First-principles data

1. amorphous HfO2 with 6.7 OH/nm², reaction O-H* + Hf(MeCp)2Me2 → O-Hf(MeCp)2Me* + CH4 (Hf(MeCp)2Me2 = dimethylbis(methylcyclopentadienyl)hafnium) at a full inhibitor layer of butanethiol (bound by BuSH + OH* → C4H9S* + H2O; 3.3 per nm²), 1.19 nm² supercell: r2SCAN+rVV10 (remark: not checked against measurements; a surface atom is drawn up, over an unknown barrier; an unconfirmed saddle; one patch of a glass that a learned potential made) transition-state energy (relative to the separated reactants) 1.44 eV, activation barrier (from the adsorbed state) 2.25 eV, shift of the transition-state energy by the inhibitor (inhibited less uninhibited surface, each at its best site) 1.96 eV
2. amorphous In-Ga-Zn oxide (In:Ga:Zn = 3:2:1), O atom (neighbours Zn at 2.02 Å (which has 4 O), In at 2.20 Å (5 O), In at 2.26 Å (4 O), In at 2.28 Å (6 O); 2.2 Å from the defect) at an O vacancy (charge +1; the missing O was bonded to 3 In and 1 Ga; nearest metals In at 1.6 Å, Ga at 2.0 Å, In at 2.5 Å, In at 2.7 Å and Zn at 3.3 Å): HSE06 on r2SCAN geometries (remark: a learned potential made the glass; it may ionize in a larger cell; this form is never the stable one in HSE06) net s spin on the atom (in its PAW sphere) 0.012 electrons, net p spin on the atom (in its PAW sphere) 0.015 electrons
3. Langmuir–Hinshelwood step cyclo[C(CH(CH2)2)CHCC(CH3)(O)CHCH](a) + O(a) → cyclo[C(CH(CH2)2)CCHC(CH3)(O)CCH](a) + OH(a) over Ru(10-15): harmonic transition-state theory on RPBE//rev-vdW-DF2 log10 of the forward rate constant in s⁻¹ (200 °C, per site at unit coverages) -1.5, log10 of the forward rate constant in s⁻¹ (300 °C, per site at unit coverages) 1.0, log10 of the forward rate constant in s⁻¹ (400 °C, per site at unit coverages) 2.8, log10 of the backward rate constant in s⁻¹ (300 °C, per site at unit coverages) 3.5
4. calcium monosilicide in Cmcm, Si_Ca defect: DFT-r2SCAN relaxation volume (96-site supercell) -1.8 Å³, Bader charge of the antisite Si atom -0.47 e
5. antipolar orthorhombic (Pbca) HfO2 with Ce on 12.5% of the cation sites, with the dopants filling adjacent cation planes in turn, normal to the polar phase's c axis, stress-free, Hf28Ce4O64 cell: DFT (LDA) (remark: not checked against measurements) energy relative to the polar Pca21 phase -14.4 meV per formula unit
6. HfF4(100) slab, top Hf atom (originally bonded to 6 F) carrying 1 CH3COO (the surface has 1 F fewer), 1.52 nm² surface cell: r2SCAN+rVV10 Bader charge of the Hf atom 2.92 e, total Bader charge of the ligands -0.63 e, outward displacement of the Hf atom 0.02 Å, length of the Hf atom's shortest bond to the surface 2.08 Å, number of the Hf atom's remaining bonds to the surface 5
7. bare (110) face of molybdenum, HfCl4 adsorbed on a full inhibitor layer of ethanol (bound by EtOH → C2H5O* + ½ H2; 5.9 per nm²), 1.54 nm² periodic slab, gas held at 10 Pa: transition-state theory on r2SCAN+rVV10 (remark: not checked against measurements; with estimated vibrations) log10 of the equilibrium fractional coverage by the intact molecule, ignoring reactions (250 °C) -9.5
8. a-InGaZnO4 obtained at a quenching rate of 270 K ps⁻¹, Zn atom (bonded to 4 O at 1.92 to 2.13 Å), defect-free, melt-quenched sample 3: LAK on r2SCAN geometries (remark: such values missed their lab check; a learned potential made the glass) quadrupole coupling C_Q of ⁶⁷Zn 28.7 MHz
9. gaseous Bi(NMe2)2, name: bis(dimethylamido)bismuth: ωB97M-V without VV10//ωB97X-D3(BJ) (remark: not checked against measurements) mean static electronic polarizability 18.5 Å³
10. gas-phase reaction Ti(NiPr2)4 → TiH(NiPr2)3 + iPrN=CMe2: ωB97M-V//PBE0-D3(BJ) (remark: not checked against measurements) activation enthalpy at 298 K (one step) 194.6 kJ/mol, Gibbs energy of activation at 298 K and 1 bar (one step) 191 kJ/mol, Gibbs energy of activation at 500 K and 1 bar (one step) 190 kJ/mol, Gibbs energy of activation at 700 K and 1 bar (one step) 188 kJ/mol
11. corundum (alumina), Os_Al defect, net magnetization 1 μB (q = -4), 2 μB (q = -5), metastable geometry for q = -4: DFT-r2SCAN (remark: one charge is never the lowest (negative U); the same atoms are lower as another defect; an unsure charge correction) mass-weighted displacement ΔQ between the charge states (-4/-5) 4.02 amu^½ Å, largest displacement of an atom between the charge states (-4/-5) 0.25 Å
12. SiCl2F2 adsorbed on the (131) surface of C54-phase TiSi2 with mixed Si/Ti termination (lattice parameters a < b < c): rev-vdW-DF2 (remark: this method missed its lab check on binding energies) harmonic free energy of adsorption at 10 Pa (200 °C) 0.57 eV, harmonic free energy of adsorption at 10 Pa (300 °C) 0.81 eV, harmonic free energy of adsorption at 10 Pa (400 °C) 1.05 eV
13. CCC* → C2* + C* on Ni/Si-terminated NiSi(111): harmonic transition-state theory on r2SCAN+rVV10//rev-vdW-DF2 (remark: the same calculation in rev-vdW-DF2 missed its lab check on barriers; the surface itself rearranges; a much lower path may exist) log10 of the backward rate constant in s⁻¹ (300 °C, per site at unit coverages) -5.1
14. entrance-channel complex of the gas-phase Al(CH3)2Cl + HCl → Al(CH3)Cl2 + CH4 protolysis, S = 0: ωB97X-D3(BJ) Al-C distance (bond that the reaction breaks) 1.94 Å, Al-C Mayer bond order (bond that the reaction breaks) 1.09, H-Cl distance (bond that the reaction breaks) 1.29 Å, H-Cl Mayer bond order (bond that the reaction breaks) 0.93, Al-Cl distance (bond that the reaction forms) 2.65 Å, Al-Cl Mayer bond order (bond that the reaction forms) 0.30
15. a free-standing (-111) film of 6 cation layers cut from monoclinic (P21/c) HfO2, 2×1 cell, bare, doped with 2 Al for Hf and 1 O vacancy per 87 Å² cell, dopants in the second cation layer: r2SCAN+rVV10 (remark: not checked against measurements; the k-mesh can miss a band edge) ionisation energy (face near the dopants) 6.60 eV, ionisation energy (far face) 6.85 eV, electron affinity (face near the dopants) 2.41 eV, electron affinity (far face) 2.66 eV, calculated band gap (counting any surface states) 4.2 eV
16. uncharged aqueous species [Ge(C6H6O7)(OH)2(H2O)], trigonal bipyramidal, singlet, ligand bound by 1 alcohol O and 1 carboxyl O, protonated at carboxyl O ×2; ligand, in any protonation state: citrate: B3LYP-D4/C-PCM with no outer waters O-H bond length of the most positive H 0.975 Å, zero-point energy 486.8 kJ/mol, coordination number of Ge 5
17. NbRh in Pmma, crystal structure from r²SCAN, cell edges b, c, a in order of increasing length: HSE06 + Boltzmann transport with a constant mean free path (remark: the same calculation in r2SCAN missed its lab check) ordinary weak-field Hall coefficient at 295 K (negative if electron-like) (field along a) 0.067 ×10⁻¹⁰ m³/C, ordinary weak-field Hall coefficient at 295 K (negative if electron-like) (field along b) 2.24 ×10⁻¹⁰ m³/C, ordinary weak-field Hall coefficient at 295 K (negative if electron-like) (field along c) 1.32 ×10⁻¹⁰ m³/C, ordinary weak-field Hall coefficient at 295 K (negative if electron-like) (averaged over directions) 1.21 ×10⁻¹⁰ m³/C
18. pseudomorphic Ta overlayer on clean TaC(100): rev-vdW-DF2 (remark: the same calculation in r2SCAN+rVV10 missed its lab check on wetting) energy per atom to add monolayer 1 from the unstrained bulk metal (negative if it wets) 0.74 eV, energy per atom to add monolayer 2 from the unstrained bulk metal 0.01 eV, energy per atom to add monolayer 3 from the unstrained bulk metal -0.24 eV, change in surface energy from the first monolayer, against the bulk metal 1.19 J/m², binding energy per atom of the first monolayer against free atoms (positive if bound) 7.52 eV
19. Mg_Al–O_N complex at the 180° domain wall lying in the (21-30) plane of wurtzite AlN, IDB* inversion domain boundary, kinks every 2½ unit cells, wall step by motion of these kinks, defect charge 0, positions (0.333, 0.667, 0) and (-0.333, 0.333, 0) in units of the nonpolar parent's lattice vectors, 1 defect per 82 Å² of wall: r2SCAN+rVV10 (remark: not checked against measurements) highest overall climb for the wall to pass the defect (easier direction) 1.237 eV, highest overall climb for the wall to pass the defect (harder direction) 1.270 eV, barrier for the same area of wall without the defect 1.025 eV
20. germanium in Fd-3m, ordered alloy with Si on 1 of 8 Ge sites, charge-neutral Ge7Si cell with P-43m symmetry: RPBE mean lattice constant a (of the host's cell) 5.767 Å
21. indium nitride in P63mc, prismatic stacking fault on (11-20), fault vector 1/2[1-101], fault spacing 30 Å: HSE06 on r2SCAN geometries (remark: not checked against measurements) calculated band gap without the fault 0.675 eV
22. reaction SiBr3* → SiBr2* + Br* on Si-terminated ZrSi2(021) (axes c < a < b): harmonic transition-state theory on rev-vdW-DF2 (remark: this method missed its lab check on barriers; no saddle was found on the path) log10 of the forward rate constant in s⁻¹ (200 °C) 11.1, log10 of the forward rate constant in s⁻¹ (300 °C) 11.6, log10 of the forward rate constant in s⁻¹ (400 °C) 11.9, log10 of the backward rate constant in s⁻¹ (300 °C, per site at unit coverages) 4.3
23. amorphous oxide of In and Zn in the atomic ratio 1:2, O atom (bonded to 3 In and 1 Zn; 2.45 Å from the defect) at interstitial H (charge -1; as H on metal; nearest metals Zn at 1.6 Å, In at 2.3 Å, In at 2.5 Å, Zn at 2.8 Å and In at 3.1 Å): DFT-r2SCAN (remark: not checked against measurements; a learned potential made the glass; the structure isn't a minimum in HSE06; usually not the lowest form at this charge; includes a lasting rearrangement of the glass; without the cell's charged background, about 0.2 eV higher per unit of positive charge; with the core hole its sign may differ) initial-state O 1s binding-energy shift (relative to its element's mean in the defect-free film) -0.42 eV, initial-state O 1s binding-energy shift (relative to the same atom without the defect) -0.45 eV
24. Si substituting for Co at the coincidence interface of B20 CoSi(001) with Ti-terminated TiN(111), most stable site, one antisite atom per 1.15 nm², matched at 6:15 surface cells, rotated by 0°, TiN strained by 1.5% and -2.4%: DFT-r2SCAN (remark: an idealized interface, with no sites tried inside the TiN; the host has moments that may be an artifact; the interface was relaxed in a higher electronic state) shortest Si-Si distance from the antisite atom 2.30 Å, shortest Si-Co distance from the antisite atom 2.35 Å, shortest Si-Ti distance from the antisite atom 2.48 Å, Bader charge of the Si antisite atom -0.34 e, Hirshfeld magnetic moment of the Si antisite atom 0.00 μB, Voronoi volume of the Si antisite atom 12.2 Å³